Simulation summary

(La2O3)0.427(Ta2O5)0.162(HfO2)0.291(Bi2O3)0.12 glass
functional: r2SCAN+rVV10
remark: a learned potential made the glass
ε_∞: 4.42
static dielectric constant: 25.4